DFT results

One impact of a neutral 25 eV Xe atom on F-passivated 2×1 Si(100) surface with each dimer atom capped by a single F (polar angle 0°, aim 0.1 Å from highest Si, trajectory clearing F at 1.5 Å above the top by 0.59 Å and Si at the top by 0.10 Å, T_slab = 0 K) was studied in r2SCAN molecular dynamics (remark: not checked against measurements; one trajectory, not a mean), where its final translational energy E_f of scattered Xe equals 2.38 eV, its final-to-initial energy ratio of scattered Xe equals 9.5 %, its polar exit angle θ_f of scattered Xe, measured from the normal equals 4 deg and its angle through which the reflected Xe projectile is deflected from its original direction equals 176 deg.